Calculated properties

Ba$_3$ZnPtO$_6$ (#167), oxygen-site fluorine (F$_{O}$)
functional: r2SCAN with HSE06 band edges
ε(+1/0) − E$_v$: 2.12 eV
E$_c$ − ε(+1/0): 2.19 eV
ε(0/−1) − E$_v$: 2.51 eV
E$_c$ − ε(0/−1): 1.80 eV